According to r2SCAN ΔSCF on r2SCAN+rVV10 geometries, a surface W atom (bonded to 2 O and 10 W; 1.1 Å below the surface's top heavy atom; one of 8 alike) of W(110)-(2×1) with 0.5 ML of O in threefold hollow sites (remark: its lab check passed, but had no case like this) has a W 4f7/2 binding energy (referenced to the Fermi level, calibrated to one measured line) of 31.77 eV, a W 4f7/2 relative binding energy (substrate line set to zero) of 0.37 eV, an initial-state component of the W 4f7/2 binding energy shift with respect to the substrate line of 0.48 eV and a final-state term of ΔE_B(W 4f7/2) relative to the substrate peak of -0.11 eV.